Relaxed structures from a DFT study of the reaction Si-N-H* + WF6 → Si-N-WF5* + HF (next cycle's ligand exchange; following N-H* + SiCl4 → N-SiCl3* + HCl and then N-SiCl3* + NH3 → N-SiCl2(NH2)* + HCl and then N-SiCl2(NH2)* + NH3 → N-SiCl(NH2)2* + HCl and then N-SiCl(NH2)2* + NH3 → N-Si(NH2)3* + HCl; the grafted Si is bonded to one NH of the surface) on β-Si3N4(0001) with 6.0 NH2 and 6.0 NH per nm²

They can include metastable forms, forms that only their symmetry keeps from distorting, and reference structures, such as a clean host or a free molecule. Many lattices were held, and may come from another functional. Learned potentials proposed many of the starting structures, and made any amorphous part.

A slab (6 F, 50 H, 72 N, 46 Si and 1 W atoms), relaxed in r2SCAN+rVV10 with the first 60 atoms held:
175
Lattice="13.1581 0 0 -6.5791 11.3953 0 0 0 27.5" pbc="T T F"
H 10.907 0.976 6
H 6.859 1.361 6
H 1.971 1.461 6
H 4.328 4.775 6
H 0.28 5.159 6
H 8.55 5.26 6
H -2.251 8.573 6
H 6.859 8.958 6
H 1.971 9.058 6
H 4.546 1.866 6.36
H -0.657 2.727 6.36
H 9.268 3.005 6.359
H -2.033 5.664 6.36
H 5.922 6.525 6.36
H 2.69 6.803 6.359
H 4.546 9.463 6.36
H -0.657 10.323 6.36
H -3.89 10.602 6.359
N 8.772 0 7.197
Si 10.487 0.212 7.197
Si 7.731 1.378 7.197
Si 1.52 2.207 7.197
N -0.203 2.392 7.197
N 4.609 2.426 7.197
N 8.752 2.779 7.197
N 2.193 3.798 7.197
Si 3.908 4.011 7.197
Si 1.152 5.177 7.197
Si 8.099 6.006 7.197
N -1.97 6.225 7.197
N 6.376 6.19 7.197
N 2.173 6.577 7.197
N -4.386 7.597 7.197
Si -2.672 7.809 7.197
Si 7.731 8.975 7.197
Si 1.52 9.804 7.197
N -0.203 9.989 7.197
N 4.609 10.023 7.197
N -4.406 10.375 7.197
N 4.386 0 8.649
N 10.985 1.02 8.649
N 1.97 1.372 8.649
N 6.782 1.406 8.649
Si 5.059 1.591 8.649
Si -1.152 2.42 8.649
Si 9.251 3.586 8.649
N -2.193 3.798 8.649
N 4.406 4.818 8.649
N 0.203 5.205 8.649
N 8.549 5.171 8.649
Si -1.52 5.39 8.649
Si 5.427 6.218 8.649
Si 2.672 7.384 8.649
N 4.386 7.597 8.649
N -2.173 8.617 8.649
N 1.97 8.969 8.649
N 6.782 9.003 8.649
Si 5.059 9.188 8.649
Si -1.152 10.017 8.649
Si -3.908 11.183 8.649
Si 10.493 0.2 10.104
Si 7.739 1.386 10.102
Si 1.503 2.207 10.104
N -0.221 2.393 10.096
N 4.621 2.416 10.096
N 8.759 2.79 10.092
N 2.194 3.799 10.135
Si 3.914 3.999 10.102
Si 1.158 5.189 10.102
Si 8.087 6.008 10.1
N -1.962 6.21 10.094
N 6.361 6.188 10.093
N 2.185 6.588 10.094
N -4.386 7.596 10.126
Si -2.665 7.797 10.101
Si 7.739 8.987 10.103
Si 1.505 9.801 10.105
N -0.218 9.988 10.091
N 4.619 10.011 10.096
N -4.401 10.39 10.093
N 2.194 11.392 10.132
Si 9.241 3.602 11.55
Si 2.673 7.402 11.549
Si -1.168 10.005 11.548
N 10.987 1 11.559
N 1.949 1.377 11.557
N 6.797 1.416 11.557
Si 5.08 1.577 11.55
Si -1.166 2.404 11.56
N 4.417 4.802 11.569
N 0.216 5.222 11.556
N 8.527 5.175 11.554
Si -1.507 5.385 11.556
Si 5.42 6.218 11.551
N 4.389 7.602 11.64
N -2.168 8.598 11.552
N 1.943 8.966 11.564
N 6.802 9.014 11.559
Si 5.085 9.19 11.557
Si -3.915 11.199 11.553
N -2.197 11.394 11.633
N 10.961 3.796 11.652
N -0.158 2.43 12.942
N 4.554 2.428 12.936
N 8.731 2.724 12.927
N -2.034 6.249 12.931
N 6.419 6.235 12.941
N 2.208 6.487 12.925
N -0.166 10.033 12.922
N 4.579 10.061 12.934
N -4.406 10.331 12.936
Si 10.474 0.224 13.03
Si 7.717 1.349 13.029
Si 1.534 2.197 13.028
Si 3.883 3.993 13.001
Si 1.14 5.15 13.022
Si 8.121 6.013 13.017
Si -2.684 7.828 13.018
Si 7.728 8.97 13.032
Si 1.522 9.806 13.031
N 2.196 3.793 13.183
N -4.387 7.601 13.173
N 2.194 11.386 13.184
H 4.124 1.787 13.607
H 9.44 2.789 13.649
H -0.464 3.154 13.598
H -2.464 5.619 13.611
H 2.94 6.514 13.63
H 6.099 6.949 13.601
H -3.663 10.309 13.635
H -0.517 10.695 13.614
H 4.31 9.435 13.69
H 5.524 5.08 14.16
H 1.815 7.899 14.236
N 6.758 1.255 14.449
N 2.109 1.387 14.436
N 0.108 5.076 14.396
N 8.666 5.168 14.424
N -2.227 8.722 14.422
N 1.923 8.895 14.43
N 6.758 8.905 14.439
N 10.958 1.012 14.483
H 11.849 1.489 14.511
N 4.628 4.686 14.491
H -0.596 5.796 14.483
H 1.779 0.448 14.616
H 8.267 4.246 14.554
H -1.238 8.895 14.551
H 6.085 1.967 14.682
H 6.08 9.616 14.661
F 4.254 7.164 14.923
H 4.877 3.86 15.031
H 10.271 1.432 15.09
H 7.204 0.841 15.26
H 2.091 1.953 15.277
H 0.6 4.916 15.266
H 8.512 5.708 15.269
H -2.667 8.409 15.278
H 7.089 8.411 15.255
F 2.569 5.33 15.89
H 4.273 10.838 15.875
Si 2.468 9.287 15.992
F 6.12 5.868 16.117
N 3.978 9.972 16.317
W 4.251 6.013 16.435
H 0.32 10.207 16.504
H 4.746 9.36 16.553
H 1.722 7.157 16.733
N 1.306 10.349 16.668
N 2.587 7.687 16.817
F 4.609 4.223 16.96
F 5.055 7.493 17.322
H 1.474 10.786 17.562
H 2.737 7.817 17.815
F 3.56 5.845 18.186

A slab (50 H, 72 N and 46 Si atoms), relaxed in r2SCAN+rVV10 with the first 60 atoms held:
168
Lattice="13.1581 0 0 -6.5791 11.3953 0 0 0 27.5" pbc="T T F"
H 10.907 0.976 6
H 6.859 1.361 6
H 1.971 1.461 6
H 4.328 4.775 6
H 0.28 5.159 6
H 8.55 5.26 6
H -2.251 8.573 6
H 6.859 8.958 6
H 1.971 9.058 6
H 4.546 1.866 6.36
H -0.657 2.727 6.36
H 9.268 3.005 6.359
H -2.033 5.664 6.36
H 5.922 6.525 6.36
H 2.69 6.803 6.359
H 4.546 9.463 6.36
H -0.657 10.323 6.36
H -3.89 10.602 6.359
N 8.772 0 7.197
Si 10.487 0.212 7.197
Si 7.731 1.378 7.197
Si 1.52 2.207 7.197
N -0.203 2.392 7.197
N 4.609 2.426 7.197
N 8.752 2.779 7.197
N 2.193 3.798 7.197
Si 3.908 4.011 7.197
Si 1.152 5.177 7.197
Si 8.099 6.006 7.197
N -1.97 6.225 7.197
N 6.376 6.19 7.197
N 2.173 6.577 7.197
N -4.386 7.597 7.197
Si -2.672 7.809 7.197
Si 7.731 8.975 7.197
Si 1.52 9.804 7.197
N -0.203 9.989 7.197
N 4.609 10.023 7.197
N -4.406 10.375 7.197
N 4.386 0 8.649
N 10.985 1.02 8.649
N 1.97 1.372 8.649
N 6.782 1.406 8.649
Si 5.059 1.591 8.649
Si -1.152 2.42 8.649
Si 9.251 3.586 8.649
N -2.193 3.798 8.649
N 4.406 4.818 8.649
N 0.203 5.205 8.649
N 8.549 5.171 8.649
Si -1.52 5.39 8.649
Si 5.427 6.218 8.649
Si 2.672 7.384 8.649
N 4.386 7.597 8.649
N -2.173 8.617 8.649
N 1.97 8.969 8.649
N 6.782 9.003 8.649
Si 5.059 9.188 8.649
Si -1.152 10.017 8.649
Si -3.908 11.183 8.649
Si 10.492 0.2 10.103
Si 7.739 1.388 10.101
Si 1.505 2.208 10.102
N -0.22 2.391 10.096
N 4.616 2.414 10.093
N 8.761 2.79 10.093
N 2.193 3.799 10.132
Si 3.914 3.999 10.102
Si 1.16 5.189 10.101
Si 8.086 6.007 10.101
N -1.961 6.211 10.095
N 6.361 6.19 10.094
N 2.182 6.59 10.094
N -4.385 7.597 10.131
Si -2.663 7.797 10.102
Si 7.739 8.987 10.1
Si 1.505 9.802 10.106
N -0.219 9.99 10.092
N 4.618 10.01 10.096
N -4.4 10.39 10.093
N 2.193 11.392 10.129
N 4.382 0.006 11.638
N 10.99 0.999 11.559
N 1.949 1.376 11.556
N 6.795 1.421 11.552
Si 5.077 1.59 11.554
Si -1.162 2.403 11.561
Si 9.247 3.6 11.553
N -2.192 3.795 11.649
N 4.413 4.799 11.555
N 0.216 5.218 11.556
N 8.535 5.175 11.554
Si -1.504 5.382 11.556
Si 5.417 6.205 11.556
Si 2.669 7.401 11.554
N -2.165 8.601 11.554
N 1.941 8.968 11.566
N 6.798 9.015 11.556
Si 5.078 9.184 11.556
Si -1.167 10.013 11.55
Si -3.912 11.201 11.553
N 4.388 7.598 11.65
N -0.158 2.41 12.946
N 4.576 2.454 12.94
N 8.749 2.727 12.933
N -2.014 6.248 12.938
N 6.428 6.222 12.935
N 2.196 6.504 12.935
N -0.169 10.043 12.928
N 4.572 10.055 12.94
N -4.396 10.32 12.935
Si 10.47 0.227 13.023
Si 7.721 1.362 13.016
Si 1.538 2.204 13.022
Si 3.903 4.02 13.02
Si 1.147 5.151 13.015
Si 8.122 6.007 13.016
Si -2.673 7.823 13.016
Si 7.735 8.958 13.012
Si 1.521 9.815 13.032
N 2.196 3.793 13.182
N -4.378 7.596 13.181
N 2.191 11.394 13.164
H 4.173 1.821 13.632
H 9.508 2.682 13.614
H -0.499 3.087 13.63
H -2.441 5.616 13.618
H 2.982 6.403 13.583
H 6.085 6.892 13.623
H -3.632 10.27 13.612
H -0.511 10.719 13.612
H 4.223 9.423 13.658
H 1.828 7.909 14.206
N 10.877 1.113 14.443
N 6.75 1.288 14.441
N 2.113 1.374 14.424
N 4.336 4.939 14.412
N 0.147 5.093 14.425
N 8.68 5.172 14.423
N -2.225 8.723 14.423
N 1.933 8.903 14.425
N 6.738 8.909 14.431
H 8.366 4.219 14.549
H -0.53 5.835 14.545
H -1.24 8.925 14.54
H 6.107 9.694 14.538
H 1.816 0.417 14.559
H 6.115 2.054 14.622
H 5.311 5.148 14.573
H 11.83 1.362 14.659
H 7.297 1.038 15.259
H 10.295 0.952 15.255
H 2.068 1.907 15.282
H 3.842 4.731 15.268
H 0.65 4.898 15.281
H 8.604 5.704 15.281
H -2.638 8.38 15.281
H 7.276 8.764 15.278
Si 2.431 9.173 16.033
H 4.748 8.761 16.21
H 4.458 10.389 16.156
N 4.076 9.489 16.415
H 0.645 10.664 16.429
H 1.273 7.172 16.597
N 1.643 10.613 16.588
N 2.139 7.653 16.792
H 1.845 10.899 17.537
H 2.409 7.523 17.756

A slab (5 F, 49 H, 72 N, 46 Si and 1 W atoms), relaxed in r2SCAN+rVV10 with the first 60 atoms held:
173
Lattice="13.1581 0 0 -6.5791 11.3953 0 0 0 27.5" pbc="T T F"
H 10.907 0.976 6
H 6.859 1.361 6
H 1.971 1.461 6
H 4.328 4.775 6
H 0.28 5.159 6
H 8.55 5.26 6
H -2.251 8.573 6
H 6.859 8.958 6
H 1.971 9.058 6
H 4.546 1.866 6.36
H -0.657 2.727 6.36
H 9.268 3.005 6.359
H -2.033 5.664 6.36
H 5.922 6.525 6.36
H 2.69 6.803 6.359
H 4.546 9.463 6.36
H -0.657 10.323 6.36
H -3.89 10.602 6.359
N 8.772 0 7.197
Si 10.487 0.212 7.197
Si 7.731 1.378 7.197
Si 1.52 2.207 7.197
N -0.203 2.392 7.197
N 4.609 2.426 7.197
N 8.752 2.779 7.197
N 2.193 3.798 7.197
Si 3.908 4.011 7.197
Si 1.152 5.177 7.197
Si 8.099 6.006 7.197
N -1.97 6.225 7.197
N 6.376 6.19 7.197
N 2.173 6.577 7.197
N -4.386 7.597 7.197
Si -2.672 7.809 7.197
Si 7.731 8.975 7.197
Si 1.52 9.804 7.197
N -0.203 9.989 7.197
N 4.609 10.023 7.197
N -4.406 10.375 7.197
N 4.386 0 8.649
N 10.985 1.02 8.649
N 1.97 1.372 8.649
N 6.782 1.406 8.649
Si 5.059 1.591 8.649
Si -1.152 2.42 8.649
Si 9.251 3.586 8.649
N -2.193 3.798 8.649
N 4.406 4.818 8.649
N 0.203 5.205 8.649
N 8.549 5.171 8.649
Si -1.52 5.39 8.649
Si 5.427 6.218 8.649
Si 2.672 7.384 8.649
N 4.386 7.597 8.649
N -2.173 8.617 8.649
N 1.97 8.969 8.649
N 6.782 9.003 8.649
Si 5.059 9.188 8.649
Si -1.152 10.017 8.649
Si -3.908 11.183 8.649
Si 10.494 0.2 10.104
Si 7.739 1.386 10.1
Si 1.503 2.208 10.103
N -0.223 2.39 10.098
N 4.616 2.413 10.091
N 8.761 2.789 10.092
N 2.191 3.799 10.128
Si 3.912 3.997 10.098
Si 1.159 5.191 10.103
Si 8.086 6.011 10.098
N -1.962 6.212 10.095
N 6.362 6.191 10.092
N 2.182 6.593 10.097
N -4.385 7.6 10.129
Si -2.665 7.797 10.101
Si 7.738 8.989 10.103
Si 1.505 9.801 10.107
N -0.219 9.987 10.093
N 4.618 10.01 10.097
N -4.401 10.391 10.095
N 2.194 11.391 10.134
N 6.796 1.417 11.549
Si 5.077 1.583 11.549
Si 9.248 3.608 11.544
N 4.413 4.799 11.547
Si -1.171 10.01 11.549
N 4.379 0.001 11.637
N 10.985 1 11.564
N 1.944 1.376 11.557
Si -1.165 2.404 11.562
N 0.218 5.229 11.559
N 8.538 5.182 11.55
Si -1.502 5.387 11.556
Si 5.417 6.203 11.552
Si 2.672 7.4 11.559
N 4.389 7.597 11.646
N -2.167 8.599 11.556
N 1.939 8.968 11.572
N 6.798 9.016 11.559
Si 5.079 9.183 11.556
Si -3.918 11.201 11.557
N -2.192 3.799 11.651
N -0.159 2.428 12.947
N 4.564 2.444 12.925
N 8.734 2.736 12.919
N 6.423 6.217 12.931
N -2.023 6.25 12.937
N -0.172 10.045 12.931
N 4.562 10.052 12.932
N -4.409 10.326 12.94
Si 10.466 0.22 13.031
Si 7.71 1.371 13.023
Si 1.539 2.211 13.023
Si 3.905 4.012 13.007
Si 1.151 5.16 13.021
Si 8.116 6.011 13.012
N 2.205 6.516 12.953
Si -2.683 7.826 13.017
Si 7.721 8.964 13.029
Si 1.516 9.818 13.029
N 8.761 0.007 13.19
N 2.198 3.799 13.165
N -4.385 7.598 13.185
H 4.167 1.815 13.623
H -0.469 3.145 13.608
H -2.433 5.614 13.621
H 3.01 6.376 13.573
H 6.08 6.891 13.617
H -3.664 10.304 13.636
H -0.518 10.735 13.598
H 9.397 2.861 13.675
H 4.27 9.425 13.678
H 1.911 7.923 14.269
N 6.736 1.327 14.429
N 2.106 1.394 14.434
N 4.346 4.908 14.401
N 0.146 5.093 14.424
N 8.655 5.17 14.432
N -2.217 8.719 14.426
N 6.728 8.877 14.433
N 10.988 0.942 14.514
H 11.904 1.377 14.492
H -0.525 5.842 14.531
H -1.223 8.889 14.521
N 1.938 8.93 14.451
H 1.77 0.457 14.609
H 6.079 2.067 14.627
H 8.212 4.28 14.619
H 5.315 5.145 14.553
H 6.068 9.611 14.648
H 10.335 1.514 15.031
H 7.147 0.898 15.25
H 2.085 1.958 15.275
H 3.874 4.641 15.254
H 0.669 4.946 15.279
H 8.632 5.749 15.263
H -2.62 8.368 15.286
H 7.178 8.534 15.27
H 4.109 10.815 15.925
Si 2.181 9.425 16.05
H -0.022 10.381 16.235
F 4.377 7.038 16.362
N 3.713 10.026 16.437
N 0.942 10.519 16.506
F 2.429 5.261 16.684
N 2.007 7.971 17.093
H 4.161 9.855 17.323
H 1.013 11.034 17.371
H 1.064 7.938 17.474
W 3.209 6.627 17.72
F 4.283 5.215 18.371
F 4.195 7.735 18.846
F 1.978 6.276 19.06

A slab (5 F, 49 H, 72 N, 46 Si and 1 W atoms), relaxed in r2SCAN+rVV10 with the first 60 atoms held:
173
Lattice="13.1581 0 0 -6.5791 11.3953 0 0 0 27.5" pbc="T T F"
H 10.907 0.976 6
H 6.859 1.361 6
H 1.971 1.461 6
H 4.328 4.775 6
H 0.28 5.159 6
H 8.55 5.26 6
H -2.251 8.573 6
H 6.859 8.958 6
H 1.971 9.058 6
H 4.546 1.866 6.36
H -0.657 2.727 6.36
H 9.268 3.005 6.359
H -2.033 5.664 6.36
H 5.922 6.525 6.36
H 2.69 6.803 6.359
H 4.546 9.463 6.36
H -0.657 10.323 6.36
H -3.89 10.602 6.359
N 8.772 0 7.197
Si 10.487 0.212 7.197
Si 7.731 1.378 7.197
Si 1.52 2.207 7.197
N -0.203 2.392 7.197
N 4.609 2.426 7.197
N 8.752 2.779 7.197
N 2.193 3.798 7.197
Si 3.908 4.011 7.197
Si 1.152 5.177 7.197
Si 8.099 6.006 7.197
N -1.97 6.225 7.197
N 6.376 6.19 7.197
N 2.173 6.577 7.197
N -4.386 7.597 7.197
Si -2.672 7.809 7.197
Si 7.731 8.975 7.197
Si 1.52 9.804 7.197
N -0.203 9.989 7.197
N 4.609 10.023 7.197
N -4.406 10.375 7.197
N 4.386 0 8.649
N 10.985 1.02 8.649
N 1.97 1.372 8.649
N 6.782 1.406 8.649
Si 5.059 1.591 8.649
Si -1.152 2.42 8.649
Si 9.251 3.586 8.649
N -2.193 3.798 8.649
N 4.406 4.818 8.649
N 0.203 5.205 8.649
N 8.549 5.171 8.649
Si -1.52 5.39 8.649
Si 5.427 6.218 8.649
Si 2.672 7.384 8.649
N 4.386 7.597 8.649
N -2.173 8.617 8.649
N 1.97 8.969 8.649
N 6.782 9.003 8.649
Si 5.059 9.188 8.649
Si -1.152 10.017 8.649
Si -3.908 11.183 8.649
Si 10.491 0.2 10.103
Si 7.737 1.389 10.104
Si 1.507 2.208 10.104
N -0.22 2.393 10.097
N 4.617 2.413 10.095
N 8.76 2.791 10.095
N 2.192 3.8 10.133
Si 3.915 3.998 10.103
Si 1.157 5.188 10.103
Si 8.088 6.006 10.102
N -1.96 6.21 10.097
N 6.363 6.188 10.092
N 2.182 6.587 10.085
N -4.383 7.597 10.132
Si -2.662 7.797 10.103
Si 7.74 8.988 10.102
Si 1.502 9.804 10.099
N -0.221 9.991 10.091
N 4.62 10.012 10.095
N -4.401 10.392 10.097
N 2.192 11.393 10.131
Si 2.685 7.404 11.529
N 1.944 8.966 11.549
Si -1.17 10.015 11.55
N 4.379 0.006 11.642
N 10.985 0.999 11.56
N 1.946 1.381 11.562
N 6.798 1.421 11.559
Si 5.078 1.59 11.559
Si -1.168 2.404 11.554
Si 9.242 3.598 11.559
N 4.415 4.797 11.556
N 0.216 5.229 11.567
N 8.533 5.175 11.557
Si -1.507 5.383 11.56
Si 5.422 6.201 11.553
N 4.398 7.598 11.634
N -2.162 8.598 11.558
N 6.801 9.017 11.559
Si 5.083 9.184 11.553
Si -3.918 11.203 11.56
N 10.963 3.795 11.652
N -0.156 2.415 12.934
N 4.574 2.454 12.943
N 8.751 2.721 12.941
N -2.028 6.238 12.949
N 6.424 6.219 12.935
N 2.232 6.494 12.901
N 4.565 10.046 12.933
N -0.163 10.052 12.921
N -4.408 10.327 12.945
Si 10.478 0.221 13.027
Si 7.721 1.359 13.031
Si 1.54 2.208 13.033
Si 3.907 4.022 13.026
Si 1.169 5.161 13.018
Si 8.116 6.008 13.019
Si -2.679 7.825 13.021
Si 7.725 8.962 13.025
Si 1.525 9.818 13.009
N 2.196 3.795 13.181
N -4.383 7.598 13.184
N 2.196 11.39 13.183
H 3.026 6.377 13.54
H 4.18 1.821 13.64
H 9.498 2.689 13.635
H -2.522 5.61 13.59
H 6.077 6.887 13.624
H -3.654 10.291 13.632
H -0.497 10.741 13.598
H -0.594 2.926 13.692
H 4.224 9.419 13.658
H 1.82 7.846 13.973
N 1.926 8.811 14.333
N 10.928 1.099 14.449
N 6.739 1.267 14.442
N 2.088 1.399 14.448
N 4.323 4.946 14.418
N 8.686 5.175 14.422
H -0.609 5.799 14.437
N -2.212 8.725 14.42
N 6.722 8.89 14.438
N 0.3 5.35 14.512
H -1.223 8.932 14.496
H 1.793 0.45 14.625
H 11.922 1.18 14.619
H 8.364 4.227 14.563
H 5.297 5.146 14.594
H 6.102 9.674 14.603
H 6.098 2.018 14.652
H 0.279 4.57 15.156
H 10.473 0.718 15.273
H 7.21 0.92 15.27
H 2.124 1.957 15.292
H 3.836 4.69 15.268
H 8.628 5.711 15.279
H -2.579 8.36 15.29
H 7.235 8.659 15.28
H 1.277 6.572 15.646
Si 2.171 8.805 15.995
H 4.495 8.561 16.138
N 1.828 7.083 16.388
N 3.772 9.197 16.456
H 0.164 9.88 16.606
F 2.165 4.508 16.81
N 1.151 9.899 16.822
H 3.952 9.436 17.423
F 4.178 6.125 17.495
H 1.276 10.05 17.814
W 2.346 6.042 17.874
F 0.608 5.796 18.499
F 2.548 7.566 18.915
F 2.845 4.889 19.294

A slab (5 F, 49 H, 72 N, 46 Si and 1 W atoms), relaxed in r2SCAN+rVV10 with the first 60 atoms held:
173
Lattice="13.1581 0 0 -6.5791 11.3953 0 0 0 27.5" pbc="T T F"
H 10.907 0.976 6
H 6.859 1.361 6
H 1.971 1.461 6
H 4.328 4.775 6
H 0.28 5.159 6
H 8.55 5.26 6
H -2.251 8.573 6
H 6.859 8.958 6
H 1.971 9.058 6
H 4.546 1.866 6.36
H -0.657 2.727 6.36
H 9.268 3.005 6.359
H -2.033 5.664 6.36
H 5.922 6.525 6.36
H 2.69 6.803 6.359
H 4.546 9.463 6.36
H -0.657 10.323 6.36
H -3.89 10.602 6.359
N 8.772 0 7.197
Si 10.487 0.212 7.197
Si 7.731 1.378 7.197
Si 1.52 2.207 7.197
N -0.203 2.392 7.197
N 4.609 2.426 7.197
N 8.752 2.779 7.197
N 2.193 3.798 7.197
Si 3.908 4.011 7.197
Si 1.152 5.177 7.197
Si 8.099 6.006 7.197
N -1.97 6.225 7.197
N 6.376 6.19 7.197
N 2.173 6.577 7.197
N -4.386 7.597 7.197
Si -2.672 7.809 7.197
Si 7.731 8.975 7.197
Si 1.52 9.804 7.197
N -0.203 9.989 7.197
N 4.609 10.023 7.197
N -4.406 10.375 7.197
N 4.386 0 8.649
N 10.985 1.02 8.649
N 1.97 1.372 8.649
N 6.782 1.406 8.649
Si 5.059 1.591 8.649
Si -1.152 2.42 8.649
Si 9.251 3.586 8.649
N -2.193 3.798 8.649
N 4.406 4.818 8.649
N 0.203 5.205 8.649
N 8.549 5.171 8.649
Si -1.52 5.39 8.649
Si 5.427 6.218 8.649
Si 2.672 7.384 8.649
N 4.386 7.597 8.649
N -2.173 8.617 8.649
N 1.97 8.969 8.649
N 6.782 9.003 8.649
Si 5.059 9.188 8.649
Si -1.152 10.017 8.649
Si -3.908 11.183 8.649
Si 10.493 0.201 10.104
Si 7.737 1.387 10.103
Si 1.504 2.208 10.103
N -0.222 2.393 10.097
N 4.618 2.413 10.095
N 8.76 2.79 10.094
N 2.191 3.798 10.13
Si 3.913 3.998 10.101
Si 1.159 5.189 10.102
Si 8.087 6.011 10.098
N -1.96 6.212 10.096
N 6.362 6.189 10.093
N 2.183 6.59 10.093
N -4.384 7.599 10.127
Si -2.664 7.798 10.101
Si 7.739 8.988 10.103
Si 1.503 9.803 10.101
N -0.22 9.991 10.092
N 4.62 10.011 10.096
N -4.401 10.391 10.095
N 2.193 11.392 10.131
Si 9.245 3.608 11.547
N 8.541 5.184 11.55
Si 2.676 7.402 11.549
Si -1.171 10.013 11.548
N 4.378 0.005 11.642
N 10.984 1.003 11.561
N 1.945 1.377 11.558
N 6.797 1.417 11.556
Si 5.078 1.588 11.557
Si -1.166 2.406 11.56
N 4.411 4.799 11.554
N 0.219 5.226 11.562
Si -1.503 5.388 11.558
Si 5.42 6.202 11.554
N 4.393 7.596 11.645
N -2.166 8.601 11.554
N 1.943 8.968 11.557
N 6.801 9.011 11.558
Si 5.084 9.183 11.554
Si -3.919 11.2 11.558
N -2.193 3.8 11.654
N -0.16 2.427 12.945
N 4.578 2.453 12.942
N 8.724 2.742 12.925
N 6.424 6.207 12.936
N -2.013 6.253 12.942
N 2.211 6.509 12.939
N -0.166 10.046 12.923
N 4.574 10.056 12.929
N -4.413 10.325 12.94
Si 10.473 0.221 13.029
Si 7.713 1.368 13.03
Si 1.539 2.207 13.024
Si 3.906 4.018 13.021
Si 1.155 5.157 13.019
Si 8.118 6.009 13.013
Si -2.68 7.828 13.018
Si 7.721 8.959 13.03
Si 1.523 9.826 13.009
N 8.769 0.008 13.177
N 2.198 3.795 13.173
N -4.381 7.596 13.18
H 4.177 1.82 13.635
H -0.481 3.132 13.61
H -2.433 5.617 13.621
H 3.02 6.363 13.554
H 6.084 6.886 13.62
H -3.667 10.302 13.635
H -0.511 10.724 13.603
H 9.371 2.888 13.691
H 4.296 9.433 13.683
H 1.933 7.903 14.123
N 2.101 1.383 14.431
N 4.312 4.939 14.418
N 0.173 5.111 14.438
N 8.666 5.175 14.433
N -2.221 8.728 14.42
N 1.951 8.897 14.386
N 6.735 8.857 14.434
N 10.984 0.933 14.519
N 6.761 1.291 14.454
H 11.906 1.354 14.516
H -1.233 8.919 14.527
H 1.768 0.442 14.594
H 8.201 4.301 14.648
H 5.277 5.18 14.595
H -0.528 5.824 14.582
H 6.095 2.012 14.684
H 6.048 9.554 14.676
H 10.331 1.505 15.035
H 7.173 0.836 15.26
H 2.082 1.934 15.279
H 3.829 4.679 15.268
H 0.627 4.815 15.292
H 8.676 5.768 15.254
H -2.641 8.412 15.285
H 7.155 8.453 15.259
H 4.179 10.707 15.841
Si 2.35 9.232 15.99
H 1.588 7.048 16.193
N 3.914 9.82 16.277
H 0.179 10.081 16.509
N 2.289 7.583 16.709
N 1.161 10.275 16.653
F 4.879 6.546 17.024
F 2.547 5.104 17.146
H 4.379 9.679 17.161
H 1.312 10.683 17.565
W 3.291 6.604 17.996
F 3.945 8.163 18.753
F 4.128 5.335 19.109
F 1.966 6.606 19.301
